Calculated properties

Task: estimate the HSE result for a Ga substitutional on Cu (site 1 of 2) in Ba₂Cu₃O₄Br₂ [Fmmm, orthorhombic] (1 in 9).
Answer: total spin magnetic moment of the cell 7 Bohr magnetons and max. atomic spin moment m_s 0.717 Bohr magnetons

Task: estimate the MVS result for a (110)-cut slab of ZrNi₂Ga (about 8 Å thick, with Al for the outermost Ga).
Answer: DOS within ~0.2 eV of E_F 0.546 states/eV per atom

Task: estimate the HSE result for neutral Ge on the Ir site (6-fold site) in Ti₄Ir₇Ge₆ [Im3̄m, cubic] (34-atom cell).
Answer: DOS within ~0.4 eV of E_F 0.450 states/eV per atom

Task: estimate the r²SCAN result for a (100)-cut slab of Y₂Ge₃N₄O₃ (about 8 Å thick (on the ordered crystal's own axes), with P for the outermost N).
Answer: ionisation energy 5.53 eV

Q: What does HSE give for a neutral vacancy on the La sublattice in RbK₂LaBr₆ [R3, rhombohedral] (40-atom cell)?
A: The calculated width of the largest electronic gap close to E_F is 3.134 eV, the calculated occupied-unoccupied gap is 2.012 eV, the total spin magnetic moment of the cell is 3 Bohr magnetons and the max. atomic spin moment m_s is 0.379 Bohr magnetons.

Task: estimate the PET-OMat-S (machine-learned potential) result for a Ni substitutional on Co (8-fold site) in MnCo₃Ga₄ [P4/mmm, tetragonal] (1 in 12).
Answer: substitution energy E_sub -0.13 eV

Q: What does HISS give for a (100)-cut slab of Ni₃Ge (about 9 Å thick, with Ru for the outermost Ni)?
A: The DOS within ~0.2 eV of E_F is 0.527 states/eV per atom.

Task: estimate the r²SCAN+D3(BJ)-ATM result for the Cu₃SbTe₄(110) surface [Pmn2₁, orthorhombic] (11.1 Å film).
Answer: DOS within ~0.2 eV of E_F 0.524 states/eV per atom